At the r2SCAN level, the (121) surface of ZnNi2O4 (I41/a) shows a surface formation energy of 1.42 J/m². According to r2SCAN, a chalcopyrite ZnSnAs2(100) slab (I-42d) has a surface formation energy of 0.71 J/m². According to r2SCAN, an In2SnTe(111) slab (I-42d) has a surface formation energy of 0.46 J/m². At the r²SCAN+rVV10 level, the (213) surface of chalcopyrite ZnSnP2 (I-42d) (remark: may be polar) shows a surface formation energy of 1.12 J/m². According to r2SCAN, a Ti2Ni3Zn(0001) slab (P-3m1) has a surface formation energy of 2.01 J/m². According to r²SCAN+rVV10, a Ga2SiTe(112) slab (I-42d) (remark: may be polar) has a surface formation energy of 0.91 J/m². According to r2SCAN, a Hf2Zn3(100) slab (Cmcm) has a surface formation energy of 1.89 J/m². At the r2SCAN level, the (31-3) surface of InAl3N4 (Cm) shows a surface formation energy of 1.98 J/m². At the r2SCAN level, the (0001) surface of PbAl2O(BO3)2 (R32) (remark: may be polar) shows a surface formation energy of 1.90 J/m². According to r2SCAN, the (21-31) surface of Hf6NiAl2 (P-62m) (no spin) has a surface formation energy of 2.15 J/m². At the r2SCAN level, the (001) surface of Cd2Sn2Sb3N (C2) shows a surface formation energy of 0.41 J/m². According to r2SCAN, a Pt6Si5(103) slab (P21/m) has a surface formation energy of 1.57 J/m².